DFT results

* the reaction Sc(cyclo[CCHCHCHCH])(Cp)* → Sc(Cp)* + cyclo[CCHCHCHCH]* on Al/Sc-terminated Al3Sc(111): rev-vdW-DF2 (remark: DFT didn't follow the whole path) breaking Sc-C bond distance at the TS 3.39 Å, absolute value of the transition-state imaginary frequency, frozen slab 86 cm-1, net Bader charge on the adsorbate in the activated complex -0.69 e, zero-point vibrational energy correction to the forward reaction barrier -0.01 eV